Calculated properties

formula  symmetry  case  method  result
InAlBAs3  Pmn2_1  -  GGA-PBEsol  transverse speed of sound in a polycrystal 2.962 km/s; elastic Debye temperature 356.2 K
gamma-TiAl  P4/mmm  -3% uniaxial strain along [001]  LDA  lowest optical phonon at the zone centre (negative if imaginary) 287.7 cm⁻¹
KBe4Sb3  P4/mmm  -  r²SCAN  density 4.174 g/cm³; mean distance to the nearest neighbour 2.632 Å; lattice constant a 4.056 Å; lattice constant c 10.65 Å; mean distance from the Be site to its 9 nearest neighbours 2.751 Å
LaThSe4Cl4  C2  -  HSE06+D3(BJ)  density of states within about 0.4 eV of the Fermi level 0.086 states/eV per atom; highest zone-centre vibration of the computed cell 323.1 cm⁻¹